Computed values

compound; space group; system; method; remark; Marcus barrier height for hole trapping at the defect with charge -2 [eV]
ordered Hf0.5Zr0.5O2; Pc; Mn substituting for Hf (Mn_Hf), M_tot = 4 μ_B at q = -1, M_tot = 5 μ_B at q = -2; DD-r²SCAN; "the host also self-traps holes; such barriers missed their lab check, and real ones can be far lower"; 0.37